Simulation summary

compound; system; method; dTS(O-H), breaking bond [Å]; imaginary frequency of the transition state (magnitude, rigid slab) [cm⁻¹]; net Bader charge of the adsorbate at the transition state [e]; ZPVE correction to the forward barrier height [eV]
CH₃CH₂OH* dissociation to CH₃CH₂O* + H* on CH₂CHCH₂/Ir(111) with 2.9 CH₂CHCH₂ species/nm²; A = 1.03 nm²; rev-vdW-DF2; 1.43; 930; -0.23; -0.18